Simulation summary

We ran DFT-LDA on a two-dimensional crystal of Hf4Se3S3Te2 (remark: doubtful) and found that its workfunction is 5.40 eV. We ran GGA-PBE on a two-dimensional crystal of CrMoO6 (remark: doubtful) and found that its workfunction is 7.20 eV. When a two-dimensional crystal of GeSSe is calculated with GGA-PBEsol (remark: doubtful), the workfunction is 5.90 eV. When a two-dimensional crystal of ZrSnSe2Te2 is calculated with GGA-PBEsol (remark: doubtful), the workfunction is 5.13 eV. We ran r²SCAN on a two-dimensional crystal of SnReS2Se2 and found that its workfunction is 5.50 eV. When a sheet of MoSSe is calculated with HSE (remark: doubtful: the step to a band edge, which was taken from another method's bands, may not hold here), the workfunction is 4.46 eV. When a two-dimensional crystal of CrCoSeTe is calculated with GGA-PBE (remark: doubtful), the workfunction is 4.34 eV. We ran r²SCAN on a sheet of MnFeI4 (remark: not the ground state) and found that its workfunction is 4.99 eV. We ran GGA-PBEsol on a two-dimensional crystal of iron(II) chromate (FeCrO4) (+3% uniaxial strain in its plane, at right angles to a shortest lattice vector, other dimensions held) and found that its workfunction is 7.02 eV. We ran GGA-PBEsol on a two-dimensional crystal of TaMoSe4 (+2.4% biaxial strain in its plane) and found that its workfunction is 5.53 eV. We ran r²SCAN on a two-dimensional crystal of ReSeTe (remark: doubtful) and found that its workfunction is 3.59 eV. We ran DFT-LDA on a two-dimensional crystal of GeIn2Te4 (+1.5% biaxial strain in its plane) and found that its workfunction is 5.43 eV. When a two-dimensional crystal of PdPtAsI is calculated with GGA-PBE (remark: doubtful), the workfunction is 4.75 eV. When a two-dimensional crystal of InSbTe3 is calculated with PBE+rVV10L, the workfunction is 5.05 eV. When a two-dimensional crystal of CuScAsCl is calculated with DFT-LDA (remark: doubtful), the workfunction is 3.89 eV. When a sheet of TiSe2 is calculated with GGA-PBE, the workfunction is 5.38 eV.